With r2SCAN, we obtain for a Ga atom (bonded to 4 O; 3.52 Å from the defect) at an O vacancy holding two H (charge 0; as two H on metals; the missing O was bonded to 2 Ga and 1 Zn; nearest metals Ga at 1.8 Å, Zn at 2.0 Å, Zn at 3.0 Å, Zn at 3.1 Å and Ga at 3.2 Å) in amorphous Ga-Zn oxide (Ga:Zn = 1:1) (remark: such values missed their lab check; a learned potential made the glass; includes a lasting rearrangement of the glass; the sign means little, as η is near 1) a gallium-71 quadrupolar coupling C_Q of 11.9 MHz and an EFG asymmetry parameter η of 0.95. With LAK on r²SCAN geometries, we obtain for a Ga atom (bonded to 4 O; 2.52 Å from the defect) at an O vacancy holding two H (charge +2; as one H on metal and a hydroxyl; the missing O was bonded to 3 Ga; nearest metals Ga at 1.8 Å, Ga at 2.1 Å, Ga at 2.1 Å, Ga at 3.1 Å and Ga at 3.6 Å) in non-crystalline In-Ga oxide of metal composition In:Ga = 1:5 (remark: such values missed their lab check; a learned potential made the glass) a gallium-71 quadrupolar coupling C_Q of -31.8 MHz. With LAK on r²SCAN geometries, we obtain for a Ga atom (bonded to 4 O; 3.62 Å from the defect) at an O vacancy (charge +2; the missing O was bonded to 3 Ga; nearest metals Ga at 1.9 Å, Ga at 1.9 Å, Ga at 2.1 Å, Ga at 3.2 Å and Zn at 3.5 Å) in non-crystalline Ga-Zn oxide of metal composition Ga:Zn = 2:1 (remark: such values missed their lab check; a learned potential made the glass; includes a lasting rearrangement of the glass) a gallium-71 quadrupolar coupling C_Q of 36.1 MHz. With HSE06 on r²SCAN geometries, we obtain for a Ga atom (bonded to 4 O; 3.94 Å from the defect) at an O vacancy holding two H (charge +2; as one H on metal and a hydroxyl; the missing O was bonded to 2 Ga and 1 Zn; nearest metals Ga at 1.7 Å, Zn at 2.0 Å, Ga at 2.9 Å, Zn at 3.0 Å and Ga at 3.3 Å) in amorphous Ga-Zn oxide (Ga:Zn = 1:5) (remark: such values missed their lab check; a learned potential made the glass) a gallium-71 quadrupolar coupling C_Q of -12.6 MHz. With HSE06 on r²SCAN geometries, we obtain for a Ga atom (bonded to 4 O; 2.76 Å from the defect) at interstitial H (charge -1; as a hydroxyl; nearest metals Ga at 2.4 Å, Ga at 2.5 Å, Ga at 2.8 Å, In at 2.9 Å and In at 3.2 Å) in non-crystalline In-Ga oxide of metal composition In:Ga = 1:2 (remark: such values missed their lab check; a learned potential made the glass; metals trap two of the electrons, and in HSE06 such forms are almost never as stable as charge +1; includes a lasting rearrangement of the glass) a gallium-71 quadrupolar coupling C_Q of 20.2 MHz. Calculations on a Ga atom (bonded to 4 O at 1.80 to 1.83 Å) in Ga$_{2}$O$_{3}$ in the amorphous phase (defect-free, quenched sample 7) with r²SCAN with semicore states (remark: such values missed their lab check; a learned potential made the glass) yield a gallium-71 quadrupolar coupling C_Q of 14.8 MHz. With r2SCAN, we obtain for a Ga atom (bonded to 4 O; 3.57 Å from the defect) (the higher in coupling of 2 such) at an O vacancy (charge 0; the missing O was bonded to 2 In and 1 Zn; nearest metals In at 1.7 Å, In at 1.9 Å, Zn at 2.0 Å, Zn at 2.9 Å and Ga at 3.6 Å) in amorphous InGaZnO_x (In/Ga/Zn molar ratio 2/1/2) (remark: such values missed their lab check; a learned potential made the glass) a gallium-71 quadrupolar coupling C_Q of 20.6 MHz and an EFG asymmetry parameter η of 0.52. With r²SCAN with semicore states, we obtain for a Ga atom (bonded to 5 O at 1.92 to 1.97 Å) in non-crystalline Ga-Zn oxide of metal composition Ga:Zn = 5:1 (defect-free, quenched sample 3) (remark: such values missed their lab check; a learned potential made the glass) a gallium-71 quadrupolar coupling C_Q of 14.2 MHz. Calculations on a Ga atom (bonded to 4 O at 1.84 to 1.92 Å) (the higher in coupling of 2 such) in amorphous InGaZnO_x (In/Ga/Zn molar ratio 2/3/1) (defect-free, quenched sample 6) with r²SCAN with semicore states (remark: such values missed their lab check; a learned potential made the glass) yield a gallium-71 quadrupolar coupling C_Q of 24.1 MHz. With r²SCAN with semicore states, we obtain for a Ga atom (bonded to 4 O at 1.81 to 1.92 Å) in non-crystalline In-Ga oxide of metal composition In:Ga = 2:1 (defect-free, quenched sample 3) (remark: such values missed their lab check; a learned potential made the glass) a gallium-71 quadrupolar coupling C_Q of 19.5 MHz. With LAK on r²SCAN geometries, we obtain for a Ga atom (bonded to 5 O at 1.90 to 2.09 Å) in non-crystalline In-Ga oxide of metal composition In:Ga = 1:1 (defect-free, quenched sample 6) (remark: such values missed their lab check; a learned potential made the glass) a gallium-71 quadrupolar coupling C_Q of 15.3 MHz. Calculations on a Ga atom (bonded to 5 O; 3.65 Å from the defect) at an O vacancy holding one H (charge -1; as H on metal; the missing O was bonded to 2 In and 2 Ga; nearest metals Ga at 1.6 Å, In at 2.1 Å, Ga at 2.2 Å, In at 2.8 Å and Zn at 3.4 Å) in amorphous In-Ga-Zn oxide (In:Ga:Zn = 3:2:1) with LAK on r²SCAN geometries (remark: such values missed their lab check; a learned potential made the glass; it may ionize in a larger cell; metals trap two of the electrons, and in HSE06 such forms are almost never as stable as charge +1; the sign means little, as η is near 1) yield a gallium-71 quadrupolar coupling C_Q of -6.3 MHz. Calculations on a Ga atom (bonded to 4 O at 1.83 to 1.99 Å) in amorphous In-Ga-Zn oxide (In:Ga:Zn = 3:1:1) (defect-free, quenched sample 7) with r²SCAN with semicore states (remark: such values missed their lab check; a learned potential made the glass) yield a gallium-71 quadrupolar coupling C_Q of 21.6 MHz. With LAK on r²SCAN geometries, we obtain for a Ga atom (bonded to 4 O; 3.21 Å from the defect) at interstitial H (charge +1; as a hydroxyl; nearest metals Zn at 2.6 Å, In at 2.6 Å, In at 2.7 Å, Zn at 2.9 Å and Ga at 3.2 Å) in amorphous InGaZnO4 (cooled at 270 K/ps) (remark: such values missed their lab check; a learned potential made the glass; includes a lasting rearrangement of the glass) a gallium-71 quadrupolar coupling C_Q of 11.4 MHz. Calculations on a Ga atom (bonded to 5 O; to 4 O without the defect; 2.28 Å from the defect) at interstitial H (charge +1; as a hydroxyl; nearest metals Ga at 2.3 Å, In at 2.5 Å, In at 2.5 Å, Ga at 2.6 Å and Ga at 2.8 Å) in amorphous InGaZnO_x (In/Ga/Zn molar ratio 1/4/1) with r2SCAN (remark: such values missed their lab check; a learned potential made the glass) yield a gallium-71 quadrupolar coupling C_Q of -28.3 MHz and an EFG asymmetry parameter η of 0.36. With r2SCAN, we obtain for a Ga atom (bonded to 5 O; 3.71 Å from the defect) at interstitial H (charge -1; as a hydroxyl; nearest metals Zn at 2.5 Å, Ga at 2.5 Å, Zn at 2.6 Å, Ga at 2.7 Å and Zn at 2.8 Å) in amorphous Ga-Zn oxide (Ga:Zn = 1:2) (remark: such values missed their lab check; a learned potential made the glass; it may ionize in a larger cell; metals trap two of the electrons, and in HSE06 such forms are almost never as stable as charge +1; the sign means little, as η is near 1) a gallium-71 quadrupolar coupling C_Q of 28.8 MHz and an EFG asymmetry parameter η of 0.95.